With r²SCAN+D3(BJ), we obtain for C3H3BrN2S3 (P21/m) a minimum distance from S to its nearest neighbors of 1.635 angstrom and a maximum first-shell bond length around sulfur of 1.801 angstrom.